| crystal | space group | theory | theoretical smallest direct gap [eV] |
|---|---|---|---|
| Li$_{2}$TlAsI$_{6}$ | R$\bar{3}$ | DD-r2SCANH | 3.027 |